First-principles data

Compound & Case & Theory & Remark & Initial-state O 1s binding energy relative to the average for oxygen in the defect-free film [eV] & Initial-state O 1s core-level binding energy shift relative to the same atom in the defect-free structure [eV] \\
\hline
amorphous Ga-Zn-O with Ga:Zn = 2:1 & O atom (bonded to 2 Ga and 1 Zn; 3.20 Å from the defect) at an O vacancy with one H 2.0 Å away (charge -1; as H on metal; the missing O was bonded to 2 Ga and 2 Zn; the metals nearest to the vacant site are Ga at 1.5 Å, Zn at 1.6 Å, Ga at 2.0 Å, Zn at 2.7 Å and Zn at 2.8 Å) & r2SCAN & not checked against measurements; a learned potential made the glass; metals trap two of the electrons; without the cell's charged background, about 0.2 eV higher per unit of positive charge; with the core hole its sign may differ & 0.06 & 0.00 \\